heavily doped Si (Fd-3m) with V substituting for 1.56% of the host atoms (7.7×10²⁰ cm⁻³), without spin-orbit coupling, periodic arrangement of neutral dopant atoms, undoped bulk r2SCAN cell dimensions; LAK on r²SCAN geometries (remark: not checked against measurements); band centre of the majority-spin V d states in the conduction band above the VBM 1.47 eV; bottom of the majority-spin V d level in the conduction band, above the valence band edge 1.22 eV; majority-spin V d band top in the conduction band, referenced to the valence band maximum 1.85 eV; filling of the majority-spin V d level in the conduction band 0.0 %; percentage of the majority-spin V d level in the conduction band residing on V 52 %